Computed values

DFT (r2SCAN) gives BCLa (I4mm, No. 107) a lattice constant a of 4.066 Å and a lattice constant c of 6.901 Å.
HSE06@PBE gives Al2AsSb (11-20) (P3m1, No. 156) (8.4 Å slab) a calculated smallest direct gap of 1.897 eV.
DFT-LDA gives a neutral Al-on-Pb antisite (Al_{Pb}) in Al2O6PbSn (R3, No. 146) (40-atom host supercell, chemical potentials taken from the elemental phases) (remark: doubtful: it includes the strain energy of another functional's geometry) a defect formation energy of -2.40 eV.
SCAN predicts that AsGa10P8Sb (Pm, No. 6) (remark: doubtful: it includes the strain energy of another functional's geometry) has an energy of mixing from Ga5P4As and Ga5P4Sb in the R3m structure of 0.260 meV/atom.